| crystal | space group | case | measured | theory | remark | result |
|---|---|---|---|---|---|---|
| wurtzite AlP | No. 186 | uniaxial [1-100] strain of +2% | unstrained AlP (F-43m): refractive index = 3.027; unstrained AlP (sphalerite, F-43m): electronic permittivity = 7.5 (derived from refractive index measurements) | DFT-r2SCAN | - | lowest optical phonon frequency at Γ (imaginary shown as negative) 111.2 cm⁻¹; ⟨ε_∞⟩ 7.391; directionally averaged long-wavelength refractive index 2.719 |
| CdZn2O3 | No. 186 | uniaxial [0001] strain of +0.8% | - | DFT-r2SCAN | - | lowest optical phonon frequency at Γ (imaginary shown as negative) 28.13 cm⁻¹ |
| ThNi2Si2 | No. 139 | - | - | PET-OMat-S (machine-learned potential) | - | lowest optical phonon frequency at Γ (imaginary shown as negative) 101.8 cm⁻¹ |
| Fe2IrPd3Ni2 | No. 47 | - | - | MACE-MPA-0 (machine-learned potential) | - | lowest optical phonon frequency at Γ (imaginary shown as negative) 93.70 cm⁻¹ |
| ordered CuInS1.5Se0.5 | No. 5 | - | - | DFT-PBEsol | - | lowest optical phonon frequency at Γ (imaginary shown as negative) 65.43 cm⁻¹ |
| NaTi2CSb | No. 123 | - | - | MACE-MPA-0 (machine-learned potential) | - | lowest optical phonon frequency at Γ (imaginary shown as negative) -79.78 cm⁻¹ |
| alpha-Ga | - | under biaxial strain of +2.4% in the (100) plane | - | DFT-PBEsol | - | lowest optical phonon frequency at Γ (imaginary shown as negative) 89.64 cm⁻¹ |
| ordered Mg0.75Zn0.25S | No. 221 | under biaxial strain of -2.25% in the (001) plane | - | DFT-PBE | doubtful | lowest optical phonon frequency at Γ (imaginary shown as negative) -54.66 cm⁻¹ |
| In3SbP2 | No. 119 | under biaxial strain of -1.5% in the (110) plane | - | DFT-r2SCAN | - | lowest optical phonon frequency at Γ (imaginary shown as negative) 43.53 cm⁻¹ |
| ordered Sn0.25Si0.75 | No. 156 | uniaxial [11-20] strain of -0.8% | - | PET-OMAD-S (machine-learned potential) | - | lowest optical phonon frequency at Γ (imaginary shown as negative) 61.20 cm⁻¹ |
| anti-K2NiF4-type Ca4Bi2O | - | uniaxial [001] strain of +3%, laterally clamped | - | DFT-PBEsol | - | lowest optical phonon frequency at Γ (imaginary shown as negative) -69.82 cm⁻¹ |
| SnSrTi2O6 | No. 225 | - | - | MACE-MPA-0 (machine-learned potential) | - | lowest optical phonon frequency at Γ (imaginary shown as negative) -166.2 cm⁻¹ |
| w-BN | - | - | - | DFT (LDA) | - | lowest optical phonon frequency at Γ (imaginary shown as negative) 475.0 cm⁻¹ |
| half-Heusler NbFeSb | - | - | - | MACE-MPA-0+D3(BJ) (machine-learned potential) | - | lowest optical phonon frequency at Γ (imaginary shown as negative) 198.1 cm⁻¹ |
| ordered Sn0.5Ge0.5S2 | No. 164 | - | - | rVV10 | - | lowest optical phonon frequency at Γ (imaginary shown as negative) 30.42 cm⁻¹ |
| rhombohedral Sb | No. 166 | uniaxial [11-20] strain of +1.5%, laterally clamped | - | PET-MAD-S 1.6 (machine-learned potential) | - | lowest optical phonon frequency at Γ (imaginary shown as negative) 117.1 cm⁻¹ |
| Ga2SeS | P-6m2 | - | - | DFT (LDA) | - | lowest optical phonon frequency at Γ (imaginary shown as negative) 16.36 cm⁻¹ |
| zinc-blende AlN | - | uniaxial [001] strain of +1% | unstrained AlN (P63mc): refractive index = 2.15 (infrared); unstrained AlN (zinc blende, F-43m): electronic permittivity = 4.2 | DFT-PBE | - | lowest optical phonon frequency at Γ (imaginary shown as negative) 632.0 cm⁻¹; ⟨ε_∞⟩ 4.625; directionally averaged long-wavelength refractive index 2.151; signed birefringence (n_ε − n_ω) -0.002 |
| SrZnO2 | No. 123 | - | - | DFT-PBE | - | lowest optical phonon frequency at Γ (imaginary shown as negative) -253.3 cm⁻¹ |
| TiPtAl2 | No. 225 | - | - | PET-OMat-S (machine-learned potential) | - | lowest optical phonon frequency at Γ (imaginary shown as negative) 128.9 cm⁻¹ |
| TiNbCSi | No. 160 | - | - | SevenNet-l3i5 (machine-learned potential) | - | lowest optical phonon frequency at Γ (imaginary shown as negative) 191.2 cm⁻¹ |
| moncheite (PtTe2) | - | - | - | PBE+D3(BJ) | - | lowest optical phonon frequency at Γ (imaginary shown as negative) 104.7 cm⁻¹ |
| CoNiAs2 | No. 164 | uniaxial [11-20] strain of -2.4%, laterally clamped | - | DFT-PBE | - | lowest optical phonon frequency at Γ (imaginary shown as negative) 122.6 cm⁻¹ |
| NiAs-type MnSe | - | under biaxial strain of +1% in the (0001) plane | - | PET-OMat-S (machine-learned potential) | - | lowest optical phonon frequency at Γ (imaginary shown as negative) 124.7 cm⁻¹ |